Calculations on (0001)-oriented wurtzite Al0.67Sc0.33N between shorted (111)-oriented platinum electrodes (8 cation planes thick, ordered alloy with zigzag chains of the rarer cation, fcc Pt strained to fit the film, abrupt single-domain model, with Al in place of the metal of the electrode's first plane at its top interface, polarized away from the top interface, planes counted from the interface that the polarization points away from) with r2SCAN+rVV10 (remark: not checked against measurements; an electrode reconstructed) yield a LDOS at E_F (cation plane 7) of 0.013 per eV per cation and a LDOS at E_F (cation plane 8) of 0.020 per eV per cation.
Calculations on a shorted capacitor of polar (Pca21) HfO2 (001) between Rh(110) electrodes (8 cation planes thick, fcc Rh strained to fit the film, abrupt single-domain model, polarization counted from cubic fluorite, polarized from bottom to top, with one O moved from the film's outermost layer into the electrode at the top interface, one per 79 Å², neutral cell, planes counted from the interface that the polarization points away from) with r2SCAN+rVV10 (remark: not checked against measurements) yield a LDOS at E_F (cation plane 7) of 0.0058 per eV per cation and a LDOS at E_F (cation plane 8) of 0.11 per eV per cation.
With r2SCAN+rVV10, we obtain for a tetragonal PbTiO3(001) thin film (space group P4mm) with platinum (001) top and bottom electrodes shorted together (17 cation planes thick, ending in TiO2, fcc Pt strained to fit the film, abrupt single-domain model, with Al in place of all the outermost cations at its top interface, polarized toward the top interface, reached by spontaneous reversal from the opposite polarity, planes counted from the interface that the polarization points away from) (remark: not checked against measurements) a LDOS at E_F (cation plane 7) of 3.2e-06 per eV per cation, a LDOS at E_F (cation plane 8) of 1.3e-06 per eV per cation, a LDOS at E_F (cation plane 9) of 5.8e-06 per eV per cation, a LDOS at E_F (cation plane 10) of 1.1e-05 per eV per cation, a LDOS at E_F (cation plane 11) of 0.00019 per eV per cation and a LDOS at E_F (cation plane 12) of 9.7e-05 per eV per cation.
With r2SCAN+rVV10, we obtain for a shorted thin-film capacitor of wurtzite-structured Ga0.67Sc0.33N(0001) with Hf-terminated HfN(111) as top and bottom electrodes (8 cation planes, ordered alloy with zigzag minority-cation chains, rock-salt HfN in-plane strained to the film, monodomain, layers counted from the interface that P points away from) (remark: not checked against measurements; an interface reacted) a LDOS at E_F (cation plane 7) of 0.13 per eV per cation and a LDOS at E_F (cation plane 8) of 0.33 per eV per cation.
Calculations on a metal-ferroelectric-metal stack of (001)-oriented Pca2_1 Hf0.5Zr0.5O2 and Nb(001) electrodes at zero bias (8 cation planes thick, ordered alloy, bcc Nb strained to fit the film, abrupt single-domain model, polarization counted from cubic fluorite, planes counted from the interface that the polarization points away from) with r2SCAN+rVV10 (remark: not checked against measurements) yield a LDOS at E_F (cation plane 7) of 0.017 per eV per cation and a LDOS at E_F (cation plane 8) of 0.28 per eV per cation.
Calculations on a shorted capacitor of polar (Pca21) ZrO2 (001) between Ti-ended TiN(111) electrodes (8 cation planes thick, rock-salt TiN strained to fit the film, abrupt single-domain model, polarization counted from cubic fluorite, with 1/2 O removed for each outermost cation at its top interface, polarized away from the top interface, planes counted from the interface that the polarization points away from) with r2SCAN+rVV10 (remark: not checked against measurements) yield a LDOS at E_F (cation plane 7) of 0.095 per eV per cation and a LDOS at E_F (cation plane 8) of 0.25 per eV per cation.
Calculations on a shorted capacitor of polar (Pca21) Hf0.5Zr0.5O2 (001) on Ti-ended TiN(111) and under Ta(110) (8 cation planes thick, ordered alloy, rock-salt TiN and bcc Ta strained to fit the film, abrupt single-domain model, polarization counted from cubic fluorite, polarized away from the top interface, planes counted from the interface that the polarization points away from) with r2SCAN+rVV10 (remark: not checked against measurements; the film became distorted at an interface) yield a LDOS at E_F (cation plane 7) of 0.058 per eV per cation and a LDOS at E_F (cation plane 8) of 0.33 per eV per cation.
Calculations on a zero-bias MIM junction of FE HfO2(001) (Pca2_1) with Mo(110) on both sides (8 cation planes thick, bcc Mo strained to fit the film, abrupt single-domain model, polarization counted from cubic fluorite, with 1/2 N added for each outermost cation at its top interface, polarized away from the top interface, planes counted from the interface that the polarization points away from) with r2SCAN+rVV10 (remark: not checked against measurements) yield a LDOS at E_F (cation plane 7) of 0.0078 per eV per cation and a LDOS at E_F (cation plane 8) of 0.19 per eV per cation.
With r2SCAN+rVV10, we obtain for a tetragonal PbZr0.5Ti0.5O3(001) thin film (space group P4mm) with vanadium (001) top and bottom electrodes shorted together (16 cation planes thick, ending in (Zr,Ti)O2 below and PbO above, ordered alloy, bcc V strained to fit the film, single domain, polarized toward the top interface, planes counted from the interface that the polarization points away from) (remark: not checked against measurements; the electrode is strained by up to 5.3%) a LDOS at E_F (cation plane 7) of 8.3e-06 per eV per cation, a LDOS at E_F (cation plane 8) of 4.9e-06 per eV per cation, a LDOS at E_F (cation plane 9) of 2.5e-06 per eV per cation, a LDOS at E_F (cation plane 10) of 3.9e-05 per eV per cation, a LDOS at E_F (cation plane 11) of 3.6e-05 per eV per cation and a LDOS at E_F (cation plane 12) of 0.00046 per eV per cation.
Calculations on wurtzite Al0.75Y0.25N(0001) sandwiched between short-circuited B-terminated ZrB2(0001) electrodes (N = 8 cation planes, zigzag-chain ordering of the minority cation, ZrB2 (AlB2 type) strained to the film, sharp interfaces, monodomain, planes counted along P) with r2SCAN+rVV10 (remark: not checked against measurements; the electrode is strained by up to 5.6%) yield a LDOS at E_F (cation plane 7) of 0.0030 per eV per cation and a LDOS at E_F (cation plane 8) of 0.024 per eV per cation.
Calculations on a shorted capacitor of tetragonal (P4mm) KNbO3 (001) between V(001) electrodes (16 cation planes thick, ending in NbO2 below and KO above, bcc V strained to fit the film, abrupt single-domain model, polarized away from the top interface, planes counted from the interface that the polarization points away from) with r2SCAN+rVV10 (remark: not checked against measurements; the electrode is strained by up to 5.8%) yield a LDOS at E_F (cation plane 7) of 0.0022 per eV per cation, a LDOS at E_F (cation plane 8) of 0.13 per eV per cation, a LDOS at E_F (cation plane 9) of 0.0019 per eV per cation, a LDOS at E_F (cation plane 10) of 0.13 per eV per cation, a LDOS at E_F (cation plane 11) of 0.0019 per eV per cation and a LDOS at E_F (cation plane 12) of 0.14 per eV per cation.